Ni2Zn3Ge [Fd-3m] by PET-OMat-S (machine-learned potential) -> E_form -0.22 eV per atom
PtCu6(10-11) [R-3m], 6.9 Å slab by HSE06 (remark: doubtful: it includes the strain energy of another functional's geometry) -> specific surface energy 1.45 J m-2
AuCu3-type YTl3 by PBEsol -> near-Fermi-level density of states (DOS, window half-width ≈ 0.4 eV) 0.456 states/eV per atom
HfTi2Zn3(101) [P4/mmm], 12.0 Å slab by HSE06 (remark: doubtful: it includes the strain energy of another functional's geometry) -> specific surface energy 2.07 J m-2
MgHg3Te4 [Pmn21], neutral Te vacancy (site 2 of 3), 32-atom cell, from the pure elements by PET-OMat-S (machine-learned potential) -> formation energy 1.63 eV
Hf3Ti2N5(001) [I4/mmm], 11.0 Å slab by PBEsol+DMFT -> highest long-lived on-site d-electron moment in the paramagnetic (PM) phase 0.190 μ_B, highest instantaneous on-site magnetic moment of the d electrons 1.477 μ_B, quasiparticle mass enhancement 1.197
Rh3Sn4 [C2/m], (100) surface, 6.3 Å film by HSE06 -> calculated VBM–CBM gap 0.00 eV
CoPdNi3(11-20) [R3m], 7.6 Å slab by BEEF-vdW -> workfunction 4.71 eV
SrCa2Zn3 [P4/mmm] by MACE-MPA-0 (machine-learned potential) -> bulk modulus K 27 GPa
manganese dioxide(110) [I4/m], 6.9 Å slab by HISS (remark: not the ground state) -> valence band maximum below the vacuum level 9.23 eV
indium(III) telluride [R-3c] by PET-OMAD-S (machine-learned potential) -> E_form -0.19 eV per atom [observed: In2Te3 (F-43m): formation enthalpy -47 kcal/mol (298 K)]
PdSnS [P213] by r²SCAN (remark: doubtful: the gap is so narrow that the bands may be inverted) -> mh* (harmonic average over directions) 0.403 m₀
Sc2Pt2Ga3Al(010) [Cm], 10.5 Å slab by r2SCAN+SOC -> workfunction 4.45 eV
KTlSe3 [Cmc21] by PBEsol -> θD from the mean sound velocity 141.5 K
Co3Sn2Se2 [R-3m], Ga-on-Sn substitution (8-fold site), 1 out of 8 by r²SCAN (remark: doubtful) -> net spin magnetic moment per cell 13.91 μ_B
SrAuBi(11-20) [P63mc], 9.6 Å slab by HSE06 -> calculated VBM–CBM gap 0.16 eV
Hf2TiCrC4 [C2/m] by HSE12s -> net magnetic moment μ 0.26 μB per atom
SrAu2ZnSn [I-4m2] by HSE06 -> calculated VBM–CBM gap 0.00 eV
GaAl4P4As [Cm] by HSE06 -> calculated largest Eg near the Fermi energy 2.183 eV, calculated energy gap between occupied and unoccupied states 2.183 eV
Hg2ZnSeTe2 [P3m1], neutral Se antisite on the Hg site (next to 4 Te), 24-atom supercell by PBEsol+SOC (remark: doubtful: the moment doesn't fit the electron count, so bands are partly filled on this k-mesh) -> net spin magnetic moment per cell 1.807 μ_B, maximum spin magnetic moment on a single atom 0.418 μ_B, largest single-atom μ_orb (magnitude) 0.037 μ_B
InGeTe3 [P-31m], isolated sheet, 2L by r2SCAN+D3(BJ) (remark: doubtful) -> average electron effective mass 0.34 m₀
Hf3Rh2PdGaAl2 [Cm], Co-on-Rh substitution, 1 out of 6 by r2SCAN+rVV10 -> near-Fermi-level density of states (DOS, window half-width ≈ 0.4 eV) 0.433 states/eV per atom
Zn6SeTe5 [Pm] by evGW0@r2SCAN -> calculated largest Eg near the Fermi energy 2.027 eV, calculated energy gap between occupied and unoccupied states 2.027 eV
SrLaCu2As2(11-20) [P-3m1], 6.2 Å slab by r²SCAN -> mean nearest-neighbour (NN) spacing 2.630 Å, z_max − z_min of the slab's atomic positions 4.353 Å, shortest nearest-neighbor distance 2.371 Å
Sr3RhN3(0001) [P63/m], 10.5 Å slab by r2SCAN+SOC -> near-Fermi-level density of states (DOS, window half-width ≈ 0.2 eV) 0.854 states/eV per atom
Li5CaZn5Sn [Cm] by PBEsol -> bulk modulus K 35 GPa
CuIrS2 [C2/m] by HSE06 -> calculated VBM–CBM gap 1.39 eV
HfMnIr2(110) [Fm-3m], 6.7 Å slab by HSE06 -> calculated VBM–CBM gap 0.00 eV
Ta7Nb5 [Cmmm], Cr substituting for Nb (site 3 of 3), 1 in 10 by HSE06 -> near-Fermi-level density of states (DOS, window half-width ≈ 0.4 eV) 1.081 states/eV per atom
ScPtNiGa(11-20) [P-6m2], 4.1 Å slab by r²SCAN -> mean nearest-neighbour (NN) spacing 2.493 Å, z_max − z_min of the slab's atomic positions 2.149 Å, shortest nearest-neighbor distance 2.425 Å
α-tungsten trioxide [P4/nmm], La-on-W substitution, 1 out of 8 by r²SCAN (remark: doubtful) -> net spin magnetic moment per cell 1 μ_B, maximum spin magnetic moment on a single atom 0.923 μ_B
CuInBrI3 [P1], Al-on-In substitution, 1 out of 5 by r²SCAN -> substitution energy E_sub -0.75 eV